DFT results

Formula & Symmetry & System & Method & Remark & Result \\
\hline
Zr$_{3}$Mn$_{3}$Ge$_{2}$Si(10-10) surface & P-62m & d$_{slab}$ = 11.3 Å & hybrid DFT (HSE06) & - & density of states within about 0.2 eV of the Fermi level 0.280 states/eV per atom; spin polarisation near the Fermi level -24.92 %; largest spin moment on one atom 3.816 μB \\
LaTa2Fe3 & P4/mmm & (101) surface, 11.6 Å film & hybrid DFT (HSE06) & - & density of states within about 0.2 eV of the Fermi level 0.511 states/eV per atom \\
Y3ScIn4 & P4/mmm & - & HSE12s & - & density of states within about 0.2 eV of the Fermi level 0.440 states/eV per atom \\
RhPd5 & Cmmm & (100) surface, 7.7 Å film & WC & doubtful & density of states within about 0.2 eV of the Fermi level 2.147 states/eV per atom \\